Computed values

compound, symmetry, case, theory, remark, result
(11-20) Cu5Ni surface, "P-3m1, #164", 3.8 Å film, WC, -, net magnetic moment μ 0.09 Bohr magnetons per atom
Al3InB2P6, "P3m1, #156", "neutral boron vacancy (site 1 of 2), 36-atom cell", mBEEF, "doubtful: the moment doesn't fit the electron count, so bands are partly filled on this k-mesh", cell spin magnetic moment 1.375 Bohr magnetons; maximum local spin moment 0.203 Bohr magnetons
Sn2AlHf5, "C2/c, #15", "scandium substitutional on hafnium (15-fold site), 1 in 20", rev-vdW-DF2, -, DOS near E_F (about ±0.4 eV) 0.834 states/eV per atom
FeMnNi2, "P4/mmm, #123", -, RPA@PBEsol, doubtful: it includes the strain energy of another functional's geometry, ΔH_mix relative to NiFe (P4/mmm) and NiMn (P4/mmm) 154.2 meV per atom
Zn2MnBa2As2O2, "I4/mmm, #139", "neutral zinc vacancy, 36-atom cell, from the pure elements", hybrid DFT (HSE06), doubtful: it includes the strain energy of another functional's geometry, E_f 0.96 eV
ZrMo2SiC4, P3m1, -, HISS+SOC, -, DOS near E_F (about ±0.2 eV) 0.234 states/eV per atom
PdPtLa2P2, "P-6m2, #187", "selenium substitutional on phosphorus (next to 3 Pd), 1 in 8", r²SCAN+SOC, doubtful: it includes the strain energy of another functional's geometry, substitutional energy -0.12 eV
RhZnLaGe2, "I-4m2, #119", -, BEEF-vdW, -, DOS near E_F (about ±0.2 eV) 0.537 states/eV per atom
(10-10) In2V4CN surface, "P-3m1, #164", 12.9 Å film, DFT-PBEsol, -, work function 3.79 eV
Cd2ZnMgLi4As4, "I-42m, #121", -, BEEF-vdW, -, volume per atom 20.3 Å3/atom
Mg5Sr, "P6/mmm, #191", "lead substitutional on magnesium (6-fold site), 3.33% Pb", DFT (r2SCAN), "doubtful: differences from other cells or methods may come from unequal k-meshes, smearings or other settings", lattice parameter along the a axis 6.204 angstrom; cell length c 5.025 angstrom; avg. dopant–NN distance (6 neighbors) 3.105 angstrom
Cu2PbSr3O6, "C2, #5", -, DFT (r2SCAN), doubtful: the cell and its end members may not have kept one structure, ΔH_mix relative to Sr2CuO3 (Immm) and Pb2CuO3 (Immm) -21.95 meV per atom
(110) In3ZnSr4 surface, "P4/mmm, #123", 8.3 Å film, DFT-PBEsol, doubtful, DOS near E_F (about ±0.2 eV) 0.848 states/eV per atom
MoW2N3, "P-6m2, #187", -, PET-MAD-S 1.6 (machine-learned potential), -, lowest Γ-point phonon frequency excluding acoustic modes (imaginary reported as negative) 65.59 cm^-1
Au4Rb3Cs, "R-3m, #166", -, DFT-PBEsol, -, lowest Γ-point phonon frequency excluding acoustic modes (imaginary reported as negative) 25.21 cm^-1
AlGa2Sb3, "P63mc, #186", "neutral antimony vacancy (next to 3 Al and 1 Ga), 36-atom cell", DFT (LDA), doubtful, cell spin magnetic moment 0.350 Bohr magnetons; maximum local spin moment 0.068 Bohr magnetons